Simulation summary

Formula & Symmetry & Method & Result \\
\hline
Sc4GaS3 & I4/mmm & phonons alone in r2SCAN, at 300 K & electron mean free path λ at 300 K (r2SCAN, with any SOC correction) 11.4 nm; ρ_ph(300 K) from r2SCAN with any SOC correction 23.79 μΩ-cm \\
TiGeSb & P4/nmm & the Boltzmann equation for a metal (on r2SCAN's electron-phonon coupling, with PBEsol's spin-orbit correction) & electron mean free path λ at 300 K (r2SCAN, with any SOC correction) 7.2 nm; ρ_ph(300 K) from r2SCAN with any SOC correction 26.63 μΩ-cm; r2SCAN resistivity of a square wire of width 8 nm at 300 K, including any spin-orbit correction 39.1 μΩ-cm; r2SCAN Drude scattering time τ of electrons at 300 K, including any SOC correction 11.7 fs; resistivity anisotropy ρ_max/ρ_min 3.74; electron-phonon resistivity at 300 K along the direction of highest conductivity 20.13 μΩ-cm \\